freestanding (001)-oriented ZrO2 thin film 6 cation layers thick, cut from the ferroelectric orthorhombic Pca2_1 phase, polar axis c, 1×2 cell, with 2 × (OH⁻ added on the positive face and H⁺ added on the negative face), doped with 2 Sc for Zr and 1 O vacancy per 53 Å² cell, dopants in the outermost cation layer at the polarization's negative face
functional: r²SCAN+rVV10
remark: not checked against measurements
solution energy of Sc taking up bixbyite Sc2O3 and giving off monoclinic ZrO2: -0.179 eV per Sc